Simulation summary

low-density amorphous structure of InGaZnO4 at 4.75 grams per cubic centimetre, In atom (neighbours O at 2.04, 2.08, 2.19 and 2.28 Å; nearest metal Ga at 2.83 Å; 1.82 Å from the defect) with the most spin in its sphere at an O vacancy (charge +1; the missing O was bonded to 2 In and 1 Ga; nearest metals In at 1.8 Å, Ga at 2.0 Å, Zn at 3.0 Å, In at 3.1 Å and Ga at 3.4 Å)
functional: LAK on r2SCAN geometries
remark: a learned potential made the glass; this form is never the stable one in HSE06
local s spin magnetization inside the PAW sphere: 0.062 electrons
p spin population ρp inside the atom's PAW sphere: 0.081 electrons
local d spin magnetization in the PAW sphere: 0.011 electrons